DFT results

According to r²SCAN0, AlGaPt7Sr7F48 in P1 has a mean atomic volume of 14.9 A^3/atom.

At the r²SCAN level, PdNiMo in Pmmn shows a mean atomic volume of 13.5 A^3/atom.

At the r²SCAN level, AuPtMn in Imm2 shows a mean atomic volume of 15.8 A^3/atom.

According to r²SCAN, Pt2Co in P6_3/mmc has a mean atomic volume of 14.2 A^3/atom.

At the r²SCAN+rVV10 level, Sc2NaTe4 in R-3m shows a mean atomic volume of 29.3 A^3/atom.

According to r²SCAN, Pt2Ti5B8 in P-3m1 has a mean atomic volume of 10.0 A^3/atom.

At the HSEsol level, AlMgSbTe in Pmn2_1 shows a mean atomic volume of 30.8 A^3/atom.

At the r²SCAN+rVV10 level, Al3CuPN5 in C222_1 shows a mean atomic volume of 10.0 A^3/atom.

According to r²SCAN+rVV10, Cs2ZnTe2 in C2/m has a mean atomic volume of 44.5 A^3/atom.

At the r²SCAN level, AlNi4Ti2Ge in P4/mmm shows a mean atomic volume of 12.4 A^3/atom.

According to HSEsol, BiGa24In8P31 in R3m has a mean atomic volume of 21.4 A^3/atom.

At the r²SCAN level, Bi2NiLa5 in Pnma shows a mean atomic volume of 32.4 A^3/atom.

At the r²SCAN+rVV10 level, Bi4Li5S9 in I4/mmm shows a mean atomic volume of 20.8 A^3/atom.

According to r²SCAN+rVV10, CdSe2 in Pnnm has a mean atomic volume of 25.1 A^3/atom.

According to r²SCAN+U, In2V2O7 in Fd-3m has a mean atomic volume of 10.8 A^3/atom.

At the r²SCAN+D4 level, HgBiO2I in P4mm shows a mean atomic volume of 23.3 A^3/atom.